Task: estimate the r²SCAN result for C on Si's site in 3C-SiC in F-43m (3C polytype, charge 0, Td symmetry, atom: the defect's C, with 4 C as neighbours).
Answer: largest eigenvalue of the on-site force-constant matrix (all other atoms held fixed) 21.0 eV/Å², intermediate principal value of the onsite force-constant tensor Φii (all other atoms clamped) 20.9 eV/Å² and on-site force constant along the softest direction (all other atoms fixed) 20.6 eV/Å²